gaseous BMeCl2, name: dichloro(methyl)borane by G0W0@ωB97X-D3(BJ)//ωB97X-D3(BJ) => ionization energy of occupied level 7, counted from the highest, degenerate levels grouped 15.0 eV, ionization energy of occupied level 8, counted from the highest, degenerate levels grouped 15.6 eV, ionization energy of occupied level 9, counted from the highest, degenerate levels grouped 17.1 eV
gaseous Mo(CO)6, name: hexacarbonylmolybdenum by G0W0@ωB97X-D3(BJ)//ωB97X-D3(BJ) (remark: not checked against measurements) => ionization energy of occupied level 7, counted from the highest, degenerate levels grouped 18.9 eV, ionization energy of occupied level 8, counted from the highest, degenerate levels grouped 19.4 eV, ionization energy of occupied level 9, counted from the highest, degenerate levels grouped 34.9 eV
gaseous BN, name: boron mononitride by G0W0@ωB97X-D3(BJ)//ωB97X-D3(BJ) (remark: not checked against measurements) => ionization energy of occupied level 7, counted from the highest, degenerate levels grouped 25.0 eV, ionization energy of occupied level 8, counted from the highest, degenerate levels grouped 26.8 eV
gaseous Ru(O2CH)3, name: tris(formato)ruthenium by G0W0@ωB97X-D3(BJ)//ωB97X-D3(BJ) (remark: not checked against measurements) => ionization energy of occupied level 7, counted from the highest, degenerate levels grouped 12.4 eV, ionization energy of occupied level 8, counted from the highest, degenerate levels grouped 12.7 eV, ionization energy of occupied level 9, counted from the highest, degenerate levels grouped 13.2 eV, ionization energy of occupied level 10, counted from the highest, degenerate levels grouped 13.5 eV, ionization energy of occupied level 11, counted from the highest, degenerate levels grouped 15.4 eV, ionization energy of occupied level 12, counted from the highest, degenerate levels grouped 16.0 eV
gaseous Se(iPr)2, name: diisopropylselenium by G0W0@ωB97X-D3(BJ)//ωB97X-D3(BJ) => ionization energy of occupied level 7, counted from the highest, degenerate levels grouped 14.3 eV, ionization energy of occupied level 8, counted from the highest, degenerate levels grouped 14.7 eV, ionization energy of occupied level 9, counted from the highest, degenerate levels grouped 15.2 eV, ionization energy of occupied level 10, counted from the highest, degenerate levels grouped 15.8 eV, ionization energy of occupied level 11, counted from the highest, degenerate levels grouped 16.0 eV, ionization energy of occupied level 12, counted from the highest, degenerate levels grouped 18.2 eV
gaseous CuCp, name: (cyclopentadienyl)copper by G0W0@ωB97X-D3(BJ)//ωB97X-D3(BJ) (remark: not checked against measurements) => ionization energy of occupied level 7, counted from the highest, degenerate levels grouped 17.2 eV, ionization energy of occupied level 8, counted from the highest, degenerate levels grouped 17.6 eV, ionization energy of occupied level 9, counted from the highest, degenerate levels grouped 22.0 eV, ionization energy of occupied level 10, counted from the highest, degenerate levels grouped 26.5 eV
gaseous GeH2(iPr), name: dihydrido(isopropyl)germanium by G0W0@ωB97X-D3(BJ)//ωB97X-D3(BJ) (remark: not checked against measurements) => ionization energy of occupied level 7, counted from the highest, degenerate levels grouped 13.9 eV, ionization energy of occupied level 8, counted from the highest, degenerate levels grouped 14.4 eV, ionization energy of occupied level 9, counted from the highest, degenerate levels grouped 14.9 eV, ionization energy of occupied level 10, counted from the highest, degenerate levels grouped 15.7 eV, ionization energy of occupied level 11, counted from the highest, degenerate levels grouped 16.9 eV, ionization energy of occupied level 12, counted from the highest, degenerate levels grouped 17.5 eV
gaseous Mn(EtCp)2, name: bis(ethylcyclopentadienyl)manganese by G0W0@ωB97X-D3(BJ)//ωB97X-D3(BJ) (remark: not checked against measurements; a ground state's spin is unsure) => ionization energy of occupied level 7, counted from the highest, degenerate levels grouped 8.7 eV, ionization energy of occupied level 8, counted from the highest, degenerate levels grouped 8.8 eV, ionization energy of occupied level 9, counted from the highest, degenerate levels grouped 9.0 eV, ionization energy of occupied level 10, counted from the highest, degenerate levels grouped 12.1 eV, ionization energy of occupied level 11, counted from the highest, degenerate levels grouped 12.4 eV, ionization energy of occupied level 12, counted from the highest, degenerate levels grouped 12.9 eV
gaseous Zn(SH), name: (sulfanyl)zinc by G0W0@ωB97X-D3(BJ)//ωB97X-D3(BJ) (remark: not checked against measurements) => ionization energy of occupied level 7, counted from the highest, degenerate levels grouped 21.9 eV
gaseous WO2(NH2), name: amidodioxotungsten by G0W0@ωB97X-D3(BJ)//ωB97X-D3(BJ) (remark: not checked against measurements) => ionization energy of occupied level 7, counted from the highest, degenerate levels grouped 13.5 eV, ionization energy of occupied level 8, counted from the highest, degenerate levels grouped 13.9 eV, ionization energy of occupied level 9, counted from the highest, degenerate levels grouped 15.8 eV, ionization energy of occupied level 10, counted from the highest, degenerate levels grouped 18.0 eV, ionization energy of occupied level 11, counted from the highest, degenerate levels grouped 27.5 eV, ionization energy of occupied level 12, counted from the highest, degenerate levels grouped 27.6 eV
gaseous Ti(allyl)Cl3, name: (allyl)trichlorotitanium by G0W0@ωB97X-D3(BJ)//ωB97X-D3(BJ) (remark: not checked against measurements) => ionization energy of occupied level 7, counted from the highest, degenerate levels grouped 12.8 eV, ionization energy of occupied level 8, counted from the highest, degenerate levels grouped 13.6 eV, ionization energy of occupied level 9, counted from the highest, degenerate levels grouped 14.5 eV, ionization energy of occupied level 10, counted from the highest, degenerate levels grouped 16.0 eV, ionization energy of occupied level 11, counted from the highest, degenerate levels grouped 17.5 eV, ionization energy of occupied level 12, counted from the highest, degenerate levels grouped 19.8 eV
gaseous TaMe5, name: pentamethyltantalum by G0W0@ωB97X-D3(BJ)//ωB97X-D3(BJ) (remark: not checked against measurements) => ionization energy of occupied level 7, counted from the highest, degenerate levels grouped 13.5 eV, ionization energy of occupied level 8, counted from the highest, degenerate levels grouped 14.2 eV, ionization energy of occupied level 9, counted from the highest, degenerate levels grouped 14.6 eV, ionization energy of occupied level 10, counted from the highest, degenerate levels grouped 21.2 eV, ionization energy of occupied level 11, counted from the highest, degenerate levels grouped 22.0 eV
gaseous In(NEtMe)2, name: bis(ethylmethylamido)indium by G0W0@ωB97X-D3(BJ)//ωB97X-D3(BJ) (remark: not checked against measurements) => ionization energy of occupied level 7, counted from the highest, degenerate levels grouped 12.3 eV, ionization energy of occupied level 8, counted from the highest, degenerate levels grouped 12.3 eV, ionization energy of occupied level 9, counted from the highest, degenerate levels grouped 12.4 eV, ionization energy of occupied level 10, counted from the highest, degenerate levels grouped 13.2 eV, ionization energy of occupied level 11, counted from the highest, degenerate levels grouped 14.2 eV, ionization energy of occupied level 12, counted from the highest, degenerate levels grouped 14.5 eV
gaseous Mo(C6H6)2, name: bis(benzene)molybdenum by G0W0@ωB97X-D3(BJ)//ωB97X-D3(BJ) (remark: not checked against measurements) => ionization energy of occupied level 7, counted from the highest, degenerate levels grouped 13.1 eV, ionization energy of occupied level 8, counted from the highest, degenerate levels grouped 14.6 eV, ionization energy of occupied level 9, counted from the highest, degenerate levels grouped 14.6 eV, ionization energy of occupied level 10, counted from the highest, degenerate levels grouped 15.7 eV, ionization energy of occupied level 11, counted from the highest, degenerate levels grouped 17.1 eV, ionization energy of occupied level 12, counted from the highest, degenerate levels grouped 17.5 eV
gaseous HfCp(NMe2)3, name: (cyclopentadienyl)tris(dimethylamido)hafnium by G0W0@ωB97X-D3(BJ)//ωB97X-D3(BJ) (remark: not checked against measurements) => ionization energy of occupied level 7, counted from the highest, degenerate levels grouped 12.6 eV, ionization energy of occupied level 8, counted from the highest, degenerate levels grouped 13.3 eV, ionization energy of occupied level 9, counted from the highest, degenerate levels grouped 13.3 eV, ionization energy of occupied level 10, counted from the highest, degenerate levels grouped 13.7 eV, ionization energy of occupied level 11, counted from the highest, degenerate levels grouped 14.6 eV, ionization energy of occupied level 12, counted from the highest, degenerate levels grouped 15.0 eV
gaseous ReOF4, name: tetrafluorooxorhenium by G0W0@ωB97X-D3(BJ)//ωB97X-D3(BJ) (remark: not checked against measurements) => ionization energy of occupied level 7, counted from the highest, degenerate levels grouped 16.0 eV, ionization energy of occupied level 8, counted from the highest, degenerate levels grouped 16.3 eV, ionization energy of occupied level 9, counted from the highest, degenerate levels grouped 17.4 eV, ionization energy of occupied level 10, counted from the highest, degenerate levels grouped 18.1 eV, ionization energy of occupied level 11, counted from the highest, degenerate levels grouped 18.4 eV, ionization energy of occupied level 12, counted from the highest, degenerate levels grouped 18.4 eV
gaseous Si(OEt)3, name: triethoxosilicon by G0W0@ωB97X-D3(BJ)//ωB97X-D3(BJ) (remark: not checked against measurements) => ionization energy of occupied level 7, counted from the highest, degenerate levels grouped 13.4 eV, ionization energy of occupied level 8, counted from the highest, degenerate levels grouped 13.7 eV, ionization energy of occupied level 9, counted from the highest, degenerate levels grouped 14.0 eV, ionization energy of occupied level 10, counted from the highest, degenerate levels grouped 14.3 eV, ionization energy of occupied level 11, counted from the highest, degenerate levels grouped 14.7 eV, ionization energy of occupied level 12, counted from the highest, degenerate levels grouped 15.9 eV
gaseous SiClBr2I, name: dibromochloroiodosilane by G0W0@ωB97X-D3(BJ)//ωB97X-D3(BJ) => ionization energy of occupied level 7, counted from the highest, degenerate levels grouped 14.2 eV, ionization energy of occupied level 8, counted from the highest, degenerate levels grouped 14.5 eV, ionization energy of occupied level 9, counted from the highest, degenerate levels grouped 17.4 eV
gaseous Ni(CO)2(thf), name: dicarbonyl(tetrahydrofuran)nickel by G0W0@ωB97X-D3(BJ)//ωB97X-D3(BJ) (remark: not checked against measurements) => ionization energy of occupied level 7, counted from the highest, degenerate levels grouped 13.0 eV, ionization energy of occupied level 8, counted from the highest, degenerate levels grouped 13.4 eV, ionization energy of occupied level 9, counted from the highest, degenerate levels grouped 13.6 eV, ionization energy of occupied level 10, counted from the highest, degenerate levels grouped 13.9 eV, ionization energy of occupied level 11, counted from the highest, degenerate levels grouped 14.9 eV, ionization energy of occupied level 12, counted from the highest, degenerate levels grouped 15.0 eV
gaseous Pt(PF3)4, name: tetrakis(trifluorophosphine)platinum by G0W0@ωB97X-D3(BJ)//ωB97X-D3(BJ) (remark: not checked against measurements) => ionization energy of occupied level 7, counted from the highest, degenerate levels grouped 17.7 eV, ionization energy of occupied level 8, counted from the highest, degenerate levels grouped 18.8 eV, ionization energy of occupied level 9, counted from the highest, degenerate levels grouped 19.4 eV, ionization energy of occupied level 10, counted from the highest, degenerate levels grouped 19.7 eV, ionization energy of occupied level 11, counted from the highest, degenerate levels grouped 22.8 eV, ionization energy of occupied level 12, counted from the highest, degenerate levels grouped 22.9 eV
gaseous WO2Br2, name: dibromodioxotungsten by G0W0@ωB97X-D3(BJ)//ωB97X-D3(BJ) (remark: not checked against measurements) => ionization energy of occupied level 7, counted from the highest, degenerate levels grouped 13.9 eV, ionization energy of occupied level 8, counted from the highest, degenerate levels grouped 13.9 eV, ionization energy of occupied level 9, counted from the highest, degenerate levels grouped 14.2 eV, ionization energy of occupied level 10, counted from the highest, degenerate levels grouped 14.4 eV, ionization energy of occupied level 11, counted from the highest, degenerate levels grouped 14.7 eV, ionization energy of occupied level 12, counted from the highest, degenerate levels grouped 15.1 eV
gaseous SnOF, name: fluorooxotin by G0W0@ωB97X-D3(BJ)//ωB97X-D3(BJ) (remark: not checked against measurements) => ionization energy of occupied level 7, counted from the highest, degenerate levels grouped 14.2 eV, ionization energy of occupied level 8, counted from the highest, degenerate levels grouped 14.6 eV, ionization energy of occupied level 9, counted from the highest, degenerate levels grouped 16.6 eV, ionization energy of occupied level 10, counted from the highest, degenerate levels grouped 27.7 eV, ionization energy of occupied level 11, counted from the highest, degenerate levels grouped 29.9 eV, ionization energy of occupied level 12, counted from the highest, degenerate levels grouped 35.1 eV
gaseous RuCpMe, name: (cyclopentadienyl)(methyl)ruthenium by G0W0@ωB97X-D3(BJ)//ωB97X-D3(BJ) (remark: not checked against measurements) => ionization energy of occupied level 7, counted from the highest, degenerate levels grouped 13.1 eV, ionization energy of occupied level 8, counted from the highest, degenerate levels grouped 13.3 eV, ionization energy of occupied level 9, counted from the highest, degenerate levels grouped 14.3 eV, ionization energy of occupied level 10, counted from the highest, degenerate levels grouped 17.8 eV, ionization energy of occupied level 11, counted from the highest, degenerate levels grouped 18.2 eV, ionization energy of occupied level 12, counted from the highest, degenerate levels grouped 20.7 eV
gaseous TaF5(thf), name: pentafluoro(tetrahydrofuran)tantalum by G0W0@ωB97X-D3(BJ)//ωB97X-D3(BJ) (remark: not checked against measurements) => ionization energy of occupied level 7, counted from the highest, degenerate levels grouped 14.5 eV, ionization energy of occupied level 8, counted from the highest, degenerate levels grouped 15.0 eV, ionization energy of occupied level 9, counted from the highest, degenerate levels grouped 15.1 eV, ionization energy of occupied level 10, counted from the highest, degenerate levels grouped 15.5 eV, ionization energy of occupied level 11, counted from the highest, degenerate levels grouped 16.1 eV, ionization energy of occupied level 12, counted from the highest, degenerate levels grouped 16.2 eV
gaseous Ru(chd)(CO)3, name: tricarbonyl(1,3-cyclohexadiene)ruthenium by G0W0@ωB97X-D3(BJ)//ωB97X-D3(BJ) (remark: not checked against measurements) => ionization energy of occupied level 7, counted from the highest, degenerate levels grouped 12.1 eV, ionization energy of occupied level 8, counted from the highest, degenerate levels grouped 12.8 eV, ionization energy of occupied level 9, counted from the highest, degenerate levels grouped 13.9 eV, ionization energy of occupied level 10, counted from the highest, degenerate levels grouped 14.6 eV, ionization energy of occupied level 11, counted from the highest, degenerate levels grouped 15.1 eV, ionization energy of occupied level 12, counted from the highest, degenerate levels grouped 15.4 eV
gaseous Zr(OEt), name: ethoxozirconium by G0W0@ωB97X-D3(BJ)//ωB97X-D3(BJ) (remark: not checked against measurements) => ionization energy of occupied level 7, counted from the highest, degenerate levels grouped 16.2 eV, ionization energy of occupied level 8, counted from the highest, degenerate levels grouped 16.5 eV, ionization energy of occupied level 9, counted from the highest, degenerate levels grouped 20.6 eV, ionization energy of occupied level 10, counted from the highest, degenerate levels grouped 24.2 eV, ionization energy of occupied level 11, counted from the highest, degenerate levels grouped 30.3 eV, ionization energy of occupied level 12, counted from the highest, degenerate levels grouped 36.5 eV
gaseous Ta(SiMe3)Cl4, name: tetrachloro(trimethylsilyl)tantalum by G0W0@ωB97X-D3(BJ)//ωB97X-D3(BJ) (remark: not checked against measurements) => ionization energy of occupied level 7, counted from the highest, degenerate levels grouped 12.7 eV, ionization energy of occupied level 8, counted from the highest, degenerate levels grouped 12.9 eV, ionization energy of occupied level 9, counted from the highest, degenerate levels grouped 13.4 eV, ionization energy of occupied level 10, counted from the highest, degenerate levels grouped 13.7 eV, ionization energy of occupied level 11, counted from the highest, degenerate levels grouped 13.7 eV, ionization energy of occupied level 12, counted from the highest, degenerate levels grouped 14.0 eV
gaseous Sc(MeCp)2, name: bis(methylcyclopentadienyl)scandium by G0W0@ωB97X-D3(BJ)//ωB97X-D3(BJ) (remark: not checked against measurements) => ionization energy of occupied level 7, counted from the highest, degenerate levels grouped 12.2 eV, ionization energy of occupied level 8, counted from the highest, degenerate levels grouped 12.5 eV, ionization energy of occupied level 9, counted from the highest, degenerate levels grouped 13.0 eV, ionization energy of occupied level 10, counted from the highest, degenerate levels grouped 13.2 eV, ionization energy of occupied level 11, counted from the highest, degenerate levels grouped 14.4 eV, ionization energy of occupied level 12, counted from the highest, degenerate levels grouped 14.6 eV
gaseous tBu-dad, name: 1,4-di-tert-butyl-1,4-diazabutadiene by G0W0@ωB97X-D3(BJ)//ωB97X-D3(BJ) => ionization energy of occupied level 7, counted from the highest, degenerate levels grouped 13.0 eV, ionization energy of occupied level 8, counted from the highest, degenerate levels grouped 13.2 eV, ionization energy of occupied level 9, counted from the highest, degenerate levels grouped 13.4 eV, ionization energy of occupied level 10, counted from the highest, degenerate levels grouped 14.0 eV, ionization energy of occupied level 11, counted from the highest, degenerate levels grouped 14.7 eV, ionization energy of occupied level 12, counted from the highest, degenerate levels grouped 15.3 eV
gaseous SiMe3Cl, name: chlorotrimethylsilane by G0W0@ωB97X-D3(BJ)//ωB97X-D3(BJ) => ionization energy of occupied level 7, counted from the highest, degenerate levels grouped 16.3 eV
gaseous SiCl3(StBu), name: (tert-butanethiolato)trichlorosilane by G0W0@ωB97X-D3(BJ)//ωB97X-D3(BJ) => ionization energy of occupied level 7, counted from the highest, degenerate levels grouped 12.8 eV, ionization energy of occupied level 8, counted from the highest, degenerate levels grouped 12.8 eV, ionization energy of occupied level 9, counted from the highest, degenerate levels grouped 13.6 eV, ionization energy of occupied level 10, counted from the highest, degenerate levels grouped 13.6 eV, ionization energy of occupied level 11, counted from the highest, degenerate levels grouped 14.3 eV, ionization energy of occupied level 12, counted from the highest, degenerate levels grouped 14.7 eV
gaseous Hf(EtCp)(NMe2)3, name: tris(dimethylamido)(ethylcyclopentadienyl)hafnium by G0W0@ωB97X-D3(BJ)//ωB97X-D3(BJ) (remark: not checked against measurements) => ionization energy of occupied level 7, counted from the highest, degenerate levels grouped 12.1 eV, ionization energy of occupied level 8, counted from the highest, degenerate levels grouped 12.6 eV, ionization energy of occupied level 9, counted from the highest, degenerate levels grouped 13.3 eV, ionization energy of occupied level 10, counted from the highest, degenerate levels grouped 13.5 eV, ionization energy of occupied level 11, counted from the highest, degenerate levels grouped 13.6 eV, ionization energy of occupied level 12, counted from the highest, degenerate levels grouped 14.4 eV